Calculated properties

| Compound | System | Theory | Minimum F-Zr distance between adsorbate F and surface Zr [Å] | Largest change in carbon-fluorine bond length on adsorption [Å] | Largest change in carbon-hydrogen bond length on adsorption [Å] |
|---|---|---|---|---|---|
| CH2F2 on clean monoclinic ZrO2(-111) | molecular adsorbate, areal density 0.75 nm⁻² | r2SCAN+rVV10 | 2.51 | 0.026 | -0.005 |